{"compound": "CrTiBr5Cl", "system": "nanosheet", "method": "PET-OMat-S (machine-learned potential)", "remark": "doubtful: the cell and its end members may not have kept one structure", "mixing enthalpy ΔH_mix with respect to TiCrCl6 and TiCrBr6 in the same 2D structure [meV atom⁻¹]": 0.893}